Calculated properties

| Crystal | Space group | System | Method | Remark | Result |
|---|---|---|---|---|---|
| KNO<sub>3</sub>-III | - | ε<sub>biax</sub> = +0.5% in the (10-10) plane | DFT-PBEsol | doubtful | hole mass (harmonic mean over directions) 3.415 m_e |
| CaMgZnWO<sub>6</sub> | R3 | - | hybrid DFT (HSE06) | - | hole mass (harmonic mean over directions) 3.558 m_e; energy of mixing from CaZn2WO6 and CaMg2WO6 in the R3 structure 8.788 meV/atom |
| BaAu<sub>2</sub>HfSe<sub>3</sub>S | P1 | - | BEEF-vdW | - | hole mass (harmonic mean over directions) 0.825 m_e |
| Mg<sub>4</sub>ZnS<sub>4</sub>Se | R3m | - | DFT (r2SCAN) | - | hole mass (harmonic mean over directions) 0.478 m_e |